Relaxed structures from a DFT study of acetic acid adsorbed on GaAs(100)-(2×2), ending in As-S pairs

They can include metastable forms and reference structures, such as a clean host or a free molecule. Learned potentials proposed many of the starting structures, and made any amorphous part.

A slab (As36C2Ga32H8O2S4), relaxed in r2SCAN+rVV10 with the first 36 atoms held:
84
Lattice="11.2952 0 0 0 11.2952 0 0 0 34" pbc="T T F"
H 3.928 4 5
H 10.191 4.471 5
H 9.575 9.648 5
H 4.544 10.119 5
As 6.583 0.917 6.046
As 1.889 1.906 6.046
As 0.935 6.565 6.046
As 7.536 7.554 6.046
As 3.643 3.648 6.442
As 10.476 4.823 6.442
As 9.291 9.296 6.442
As 4.828 10.471 6.442
Ga 2.82 0.202 7.57
Ga 5.652 2.622 7.57
Ga 0.201 2.829 7.589
Ga 2.623 5.642 7.589
Ga 8.467 5.849 7.57
Ga 0.004 8.27 7.57
Ga 5.848 8.477 7.589
Ga 8.271 11.29 7.589
As 9.883 1.412 8.9
As 7.059 4.236 8.859
As 4.236 7.059 8.9
As 1.412 9.883 8.859
As 4.236 1.412 9.121
As 9.883 7.059 9.121
As 1.412 4.236 9.159
As 7.059 9.883 9.159
Ga 0 0 10.432
Ga 5.648 0 10.432
Ga 2.824 2.824 10.432
Ga 8.471 2.824 10.432
Ga 0 5.648 10.432
Ga 5.648 5.648 10.432
Ga 2.824 8.471 10.432
Ga 8.471 8.471 10.432
As 1.456 1.36 11.847
As 7.015 1.464 11.848
As 4.299 4.18 11.847
As 9.82 4.288 11.838
As 7.098 7.009 11.842
As 1.372 7.111 11.842
As 9.947 9.831 11.84
As 4.172 9.941 11.846
Ga 11.278 2.829 13.091
Ga 2.841 5.644 13.095
Ga 5.629 8.476 13.095
Ga 8.488 11.29 13.093
Ga 5.662 2.835 13.428
Ga 8.456 5.636 13.407
Ga 0.012 8.481 13.41
Ga 2.809 11.285 13.427
As 9.881 1.415 14.426
As 1.389 4.257 14.411
As 4.235 7.061 14.43
As 7.08 9.863 14.412
As 4.233 1.414 14.912
As 7.06 4.243 14.94
As 9.883 7.054 14.866
As 1.411 9.879 14.941
Ga 2.588 2.955 16.046
Ga 5.879 11.17 16.044
Ga 11.206 0.252 16.066
Ga 8.584 2.6 16.073
Ga 0.192 5.563 16.082
Ga 5.532 5.882 16.082
Ga 2.938 8.239 16.083
Ga 8.268 8.533 16.074
S 10.429 3.69 17.237
S 3.679 4.787 17.232
S 4.791 9.336 17.232
S 9.318 10.454 17.206
As 7.663 0.797 17.571
As 0.795 2.054 17.577
As 2.02 6.431 17.579
As 6.444 7.689 17.586
O 9.922 7.204 18.075
H 9.658 9.24 19.109
C 10.024 7.397 19.278
H 10.39 5.369 19.794
O 9.848 8.594 19.827
C 10.362 6.342 20.276
H 0.043 6.567 20.711
H 9.635 6.353 21.089

A slab (As36C2Ga32H8O2S4), relaxed in r2SCAN+rVV10 with the first 36 atoms held:
84
Lattice="11.2952 0 0 0 11.2952 0 0 0 34" pbc="T T F"
H 3.928 4 5
H 10.191 4.471 5
H 9.575 9.648 5
H 4.544 10.119 5
As 6.583 0.917 6.046
As 1.889 1.906 6.046
As 0.935 6.565 6.046
As 7.536 7.554 6.046
As 3.643 3.648 6.442
As 10.476 4.823 6.442
As 9.291 9.296 6.442
As 4.828 10.471 6.442
Ga 2.82 0.202 7.57
Ga 5.652 2.622 7.57
Ga 0.201 2.829 7.589
Ga 2.623 5.642 7.589
Ga 8.467 5.849 7.57
Ga 0.004 8.27 7.57
Ga 5.848 8.477 7.589
Ga 8.271 11.29 7.589
As 9.883 1.412 8.9
As 7.059 4.236 8.859
As 4.236 7.059 8.9
As 1.412 9.883 8.859
As 4.236 1.412 9.121
As 9.883 7.059 9.121
As 1.412 4.236 9.159
As 7.059 9.883 9.159
Ga 0 0 10.432
Ga 5.648 0 10.432
Ga 2.824 2.824 10.432
Ga 8.471 2.824 10.432
Ga 0 5.648 10.432
Ga 5.648 5.648 10.432
Ga 2.824 8.471 10.432
Ga 8.471 8.471 10.432
As 1.456 1.361 11.848
As 7.015 1.464 11.847
As 4.299 4.179 11.846
As 9.819 4.288 11.84
As 7.099 7.008 11.843
As 1.373 7.11 11.841
As 9.947 9.831 11.838
As 4.173 9.94 11.847
Ga 11.278 2.829 13.093
Ga 2.842 5.643 13.095
Ga 5.63 8.475 13.095
Ga 8.488 11.29 13.091
Ga 5.661 2.834 13.427
Ga 8.458 5.638 13.411
Ga 0.015 8.483 13.407
Ga 2.809 11.284 13.428
As 9.885 1.409 14.427
As 1.391 4.256 14.412
As 4.235 7.059 14.431
As 7.081 9.862 14.411
As 4.237 1.411 14.913
As 7.059 4.241 14.941
As 9.883 7.065 14.866
As 1.41 9.877 14.941
Ga 2.591 2.949 16.044
Ga 5.882 11.164 16.046
Ga 11.181 0.224 16.075
Ga 8.559 2.572 16.065
Ga 0.202 5.585 16.073
Ga 5.532 5.88 16.084
Ga 2.938 8.238 16.083
Ga 8.278 8.556 16.081
S 10.447 3.666 17.207
S 3.678 4.784 17.232
S 4.792 9.332 17.233
S 9.335 10.429 17.239
As 7.674 0.771 17.577
As 0.806 2.028 17.573
As 2.024 6.431 17.587
As 6.449 7.689 17.58
O 9.834 6.921 18.082
H 10.086 4.879 19.107
C 9.723 6.723 19.282
O 9.886 5.521 19.827
H 9.241 8.729 19.791
C 9.403 7.778 20.288
H 8.52 7.487 20.857
H 10.231 7.859 20.996

A slab (As36C2Ga32H8O2S4), relaxed in r2SCAN+rVV10 with the first 36 atoms held:
84
Lattice="11.2952 0 0 0 11.2952 0 0 0 34" pbc="T T F"
H 3.928 4 5
H 10.191 4.471 5
H 9.575 9.648 5
H 4.544 10.119 5
As 6.583 0.917 6.046
As 1.889 1.906 6.046
As 0.935 6.565 6.046
As 7.536 7.554 6.046
As 3.643 3.648 6.442
As 10.476 4.823 6.442
As 9.291 9.296 6.442
As 4.828 10.471 6.442
Ga 2.82 0.202 7.57
Ga 5.652 2.622 7.57
Ga 0.201 2.829 7.589
Ga 2.623 5.642 7.589
Ga 8.467 5.849 7.57
Ga 0.004 8.27 7.57
Ga 5.848 8.477 7.589
Ga 8.271 11.29 7.589
As 9.883 1.412 8.9
As 7.059 4.236 8.859
As 4.236 7.059 8.9
As 1.412 9.883 8.859
As 4.236 1.412 9.121
As 9.883 7.059 9.121
As 1.412 4.236 9.159
As 7.059 9.883 9.159
Ga 0 0 10.432
Ga 5.648 0 10.432
Ga 2.824 2.824 10.432
Ga 8.471 2.824 10.432
Ga 0 5.648 10.432
Ga 5.648 5.648 10.432
Ga 2.824 8.471 10.432
Ga 8.471 8.471 10.432
As 1.454 1.363 11.841
As 7.017 1.464 11.848
As 4.3 4.181 11.845
As 9.819 4.29 11.847
As 7.105 7.006 11.845
As 1.367 7.111 11.843
As 9.944 9.828 11.842
As 4.173 9.94 11.84
Ga 8.499 0.006 13.095
Ga 11.265 2.812 13.094
Ga 2.85 5.656 13.089
Ga 5.624 8.467 13.085
Ga 5.663 2.836 13.426
Ga 8.455 5.636 13.427
Ga 0.018 8.488 13.418
Ga 2.803 11.283 13.413
As 1.411 4.235 14.387
As 4.226 7.076 14.434
As 7.056 9.884 14.392
As 9.907 1.385 14.451
As 4.231 1.41 14.901
As 7.059 4.236 14.947
As 9.88 7.066 14.906
As 1.412 9.889 14.923
Ga 2.591 2.938 16.045
Ga 0.21 5.519 16.038
Ga 5.87 11.179 16.05
Ga 11.202 0.19 16.127
Ga 8.588 2.582 16.066
Ga 5.526 5.886 16.071
Ga 2.928 8.284 16.083
Ga 8.229 8.587 16.055
S 10.434 3.69 17.228
S 3.68 4.777 17.226
S 4.781 9.347 17.242
S 9.309 10.425 17.243
As 2.036 6.433 17.517
As 7.666 0.783 17.572
As 0.798 2.05 17.575
As 6.43 7.694 17.578
O 1.143 9.603 18.235
C 0.961 9.51 19.438
H 1.664 7.756 19.519
H 0.662 0.25 19.962
O 1.295 8.425 20.137
H 10.536 10.523 20.091
C 0.317 10.562 20.279
H 0.503 10.401 21.337

A slab (As36C2Ga32H8O2S4), relaxed in r2SCAN+rVV10 with the first 36 atoms held:
84
Lattice="11.2952 0 0 0 11.2952 0 0 0 34" pbc="T T F"
H 3.928 4 5
H 10.191 4.471 5
H 9.575 9.648 5
H 4.544 10.119 5
As 6.583 0.917 6.046
As 1.889 1.906 6.046
As 0.935 6.565 6.046
As 7.536 7.554 6.046
As 3.643 3.648 6.442
As 10.476 4.823 6.442
As 9.291 9.296 6.442
As 4.828 10.471 6.442
Ga 2.82 0.202 7.57
Ga 5.652 2.622 7.57
Ga 0.201 2.829 7.589
Ga 2.623 5.642 7.589
Ga 8.467 5.849 7.57
Ga 0.004 8.27 7.57
Ga 5.848 8.477 7.589
Ga 8.271 11.29 7.589
As 9.883 1.412 8.9
As 7.059 4.236 8.859
As 4.236 7.059 8.9
As 1.412 9.883 8.859
As 4.236 1.412 9.121
As 9.883 7.059 9.121
As 1.412 4.236 9.159
As 7.059 9.883 9.159
Ga 0 0 10.432
Ga 5.648 0 10.432
Ga 2.824 2.824 10.432
Ga 8.471 2.824 10.432
Ga 0 5.648 10.432
Ga 5.648 5.648 10.432
Ga 2.824 8.471 10.432
Ga 8.471 8.471 10.432
As 1.451 1.362 11.841
As 7.02 1.463 11.842
As 4.3 4.184 11.84
As 9.82 4.293 11.846
As 7.104 7.008 11.847
As 1.368 7.111 11.848
As 9.946 9.826 11.847
As 4.172 9.935 11.838
Ga 11.277 2.829 13.096
Ga 2.841 5.642 13.093
Ga 5.631 8.476 13.091
Ga 8.489 11.292 13.095
Ga 5.66 2.833 13.41
Ga 8.457 5.637 13.427
Ga 0.015 8.482 13.428
Ga 2.808 11.284 13.406
As 9.883 1.413 14.43
As 1.434 4.214 14.414
As 4.234 7.062 14.426
As 7.038 9.904 14.41
As 4.236 1.406 14.865
As 7.059 4.231 14.941
As 9.882 7.06 14.913
As 1.413 9.89 14.94
Ga 0.234 5.521 16.045
Ga 8.237 8.602 16.046
Ga 11.181 0.233 16.083
Ga 8.586 2.591 16.084
Ga 2.623 2.884 16.076
Ga 5.559 5.899 16.065
Ga 2.937 8.247 16.074
Ga 5.84 11.209 16.079
S 10.44 3.687 17.233
S 3.673 4.805 17.207
S 4.784 9.337 17.237
S 9.326 10.434 17.233
As 7.668 0.782 17.579
As 0.798 2.04 17.587
As 2.018 6.443 17.573
As 6.444 7.701 17.577
O 4.242 1.548 18.073
H 4.061 3.596 19.104
C 4.368 1.741 19.273
O 4.255 2.948 19.82
H 4.856 11.029 19.771
C 4.642 0.671 20.276
H 3.762 0.555 20.913
H 5.471 0.964 20.92
